Computed values

compound & symmetry & case & theory & result \\
\hline
Nb$_{4}$Ni$_{3}$ & P6/mmm, no. 191 & - & DFT (r2SCAN) & density of states within about 0.2 eV of the Fermi level 0.964 states/eV per atom; shear modulus (Hill average) 109.8 GPa; Young's modulus (Hill average) 279.7 GPa; elastic constant C11 370.7 GPa; elastic constant C12 124.5 GPa; elastic constant C13 115.7 GPa \\
Ag$_{4}$Al & R$\bar{3}$m, no. 166 & on the lattice of Ag4Sn & AM05 & density of states within about 0.2 eV of the Fermi level 0.297 states/eV per atom \\
IrCo$_{5}$ & P$\bar{6}$2m, no. 189 & +2.4% shear strain between [1-100] and [0001] & DFT (PBEsol) & density of states within about 0.2 eV of the Fermi level 1.223 states/eV per atom; spin polarisation near the Fermi level -8.56 %; largest spin moment on one atom 1.653 μB; energy relative to the unstrained cell 2.289 meV/atom; shear stress 2.741 GPa \\
FeRh$_{4}$AuGa$_{2}$ & P4/mmm, no. 123 & - & DFT (LDA) & density of states within about 0.2 eV of the Fermi level 0.720 states/eV per atom; spin polarisation near the Fermi level 8.59 %; shear modulus (Hill average) 67.90 GPa; Young's modulus (Hill average) 185.7 GPa; elastic constant C11 302.6 GPa; elastic constant C12 165.6 GPa \\
ZrSeTe & P3m1 & +2.4% biaxial strain in the (0001) plane, other dimensions held & hybrid DFT (HSE06) & density of states within about 0.2 eV of the Fermi level 0.105 states/eV per atom \\
Hf$_{4}$AlC$_{2}$As & P$\bar{6}$m2, no. 187 & - & rMS-RPBEl & density of states within about 0.2 eV of the Fermi level 0.416 states/eV per atom \\
CoGe & P6$_{3}$/mmc, no. 194 & started as wurtzite & DFT (PBEsol) & density of states within about 0.2 eV of the Fermi level 0.960 states/eV per atom; mean Fermi velocity 3.152 10⁵ m/s; energy relative to the C2/m structure 528.9 meV/atom \\
Bi$_{3}$S$_{4}$ & R$\bar{3}$m, no. 166 & -1.6% biaxial strain in the (0001) plane & HSE06+D3(BJ) & density of states within about 0.2 eV of the Fermi level 0.299 states/eV per atom; mean in-plane stress, positive in tension -1.646 GPa \\